{"compound": "trigonal SnPb2I6", "space_group": "P-3m1, no. 164", "system": "(0001) in-plane biaxial strain of -1.5%", "method": "HSE06@PBE", "theoretical minimum direct band gap [eV]": 2.524}
{"compound": "Al4Te2SeS", "space_group": "P3m1", "method": "PET-OMat-S+D3(BJ) (machine-learned potential)", "lowest zone-center optical phonon frequency (negative if imaginary) [1/cm]": 18.96}
{"compound": "Mg3ZnO4", "space_group": "P4/mmm", "system": "-4.5% uniaxial strain along [001]", "method": "PET-OMAD-S (machine-learned potential)", "strain energy [meV per atom]": 16.37, "applied uniaxial stress (σ > 0 for tension) [GPa]": -13.11}
{"compound": "orthorhombic ordered Hf0.25Zr0.5Ti0.25O2", "space_group": "Cmm2, no. 35", "method": "r2SCAN meta-GGA", "cell length a [Å]": 6.764, "b-axis length [Å]": 6.774, "cell length c [Å]": 6.356, "mass per unit volume [g/cm³]": 6.122, "mean distance to the closest neighbouring atom [Å]": 2.023, "shortest center-to-vertex distance in the O coordination polyhedron [Å]": 1.980}